Simulation summary

MoS2, sheet by GGA-PBE => average electron effective mass 0.47 m_0
CdZn5O6 (Cm) by GGA-PBE => average electron effective mass 0.09 m_0
trigonal W3MoS4Se4 (P3m1, trigonal), ε_biax = -1% in the (0001) plane by PBE+D3(BJ) => average electron effective mass 0.52 m_0
BiSi2NbO8 (I-4m2), +0.75% uniaxial strain along [001] by GGA-PBEsol => average electron effective mass 1.26 m_0